DFT results

Crystal & Symmetry & Theory & Vibrational Helmholtz free energy at 50 K [meV per atom] & Vibrational Helmholtz free energy at 100 K [meV per atom] & Vibrational Helmholtz free energy at 200 K [meV per atom] & Vibrational Helmholtz free energy at 298 K [meV per atom] & Vibrational Helmholtz free energy at 600 K [meV per atom] & Vibrational Helmholtz free energy at 1000 K [meV per atom] \\
\hline
lanthanum(III) iodide & Cmcm & r2SCAN+rVV10 & 14 & 5 & -29 & -74 & -259 & -564 \\
tellurobismuthite (dibismuth tritelluride) & - & r2SCAN+rVV10 & 13 & 4 & -31 & -77 & -265 & -574 \\
Zn4P6S18 & C2/m & r2SCAN+rVV10 & 50 & 47 & 32 & 8 & -103 & -308 \\
MgBa2F6 & P-3m1 & r2SCAN & 43 & 40 & 25 & 1 & -113 & -324 \\